Calculated properties

orthorhombic In1 Rb2 Sb2 Sr1 (Ibam) was studied in r2SCAN+rVV10, where its visible light transmission (VLT) through a 10 nm film equals 51 %, its hyperbolic spectral bandwidth Δ(ħω) equals 0.44 eV and its average interband dielectric loss factor ε″ over the 800–2500 nm band equals 3.3. triclinic Li2 O7 P2 Sn1 (P-1) was studied in r2SCAN+SOC, where its VB spin splitting equals 0.00 meV, its valence-band linear Rashba/Dresselhaus spin-splitting coefficient equals 0.00 eV Å, its spin-orbit-induced spin splitting in the conduction band equals 0.00 meV and its coefficient α of the linear-in-k spin splitting in the conduction band equals 0.00 eV Å. Within DFT-HSE06, rhombohedral Br6 Na2 Pb1 V1 (R3) is found to have a calculated VBM–CBM gap of 3.39 eV. Within DFT-r2SCAN, tetragonal Ga1 Ge7 Zr4 (I-4m2) is found to have an incompressibility of 118 GPa.